Calculated properties

Crystal	Symmetry	Functional	Calculated bandgap energy [eV]
Li2SnPb3Cl10	P1	LDA	2.75